Calculated properties

Within r2SCAN+rVV10, Cl₈K₄NaRb₃ [R3̄m, rhombohedral] is found to have a calculated band gap of 5.55 eV.
AlS₅Sr₂Y [Cmc2₁, orthorhombic] was studied in r2SCAN, where its electron effective mass along a equals 0.32 m_e, its electron m* (∥ c) equals 0.49 m_e and its electron effective mass me* along the b direction equals 1.6 m_e.
Within r2SCAN, Fe₆HfTi₅ [Cmmm, orthorhombic] is found to have a second-order elastic constant C44 of 89.6 GPa, a second-order elastic constant C55 of 89.8 GPa and a second-order elastic constant C66 of 156 GPa.
CuNi₃O₆ [Cmmm, orthorhombic] was studied in r2SCAN+U, where its nearest-neighbour Ni–O distance equals 1.80 Å and its nearest-neighbour Cu–O distance equals 2.02 Å.
Bi₄Ca₁₂N₃S [Im3̄m, cubic] was studied in r2SCAN+rVV10, where its mean atomic volume equals 24.6 A^3/atom.
Within r2SCAN, Y2HfCo [Pnma] is found to have an average net Bader charge per Y atom of 1.26 e, an average net Bader charge per Hf atom of -0.09 e and an average net Bader charge per Co atom of -2.42 e.
Within r2SCAN+rVV10 shifted to the HSE06 gap, RbS₃Sb [P2₁, monoclinic] is found to have a nb(589 nm) of 2.41, a principal index of refraction at λ = 589 nm with vibration direction 24° from c of 2.52 and an index of refraction at 32° to the a-axis for a wavelength of 589 nm of 2.73.
Within r2SCAN, B₄Cl₅La₄ [C2/m, monoclinic] is found to have a Cl 3p PDOS per atom integrated over occupied states of 5.4 and an EF-referenced center of mass of the occupied Cl 3p partial DOS of -5.89 eV.